Calculated properties

Ta2O5 in Cmmm | WC (remark: doubtful: it includes the strain energy of another functional's geometry) | energy relative to the Pbam phase: -93.26 meV per atom